compound; symmetry; theory; magnetic moment per atom [μ_B/atom]
CaMn2PN; Cmcm, orthorhombic; r2SCAN; 0.00
potassium barium neptunium sulfide K2BaNp2S7; I4/mmm, tetragonal; r²SCAN+rVV10; 0.00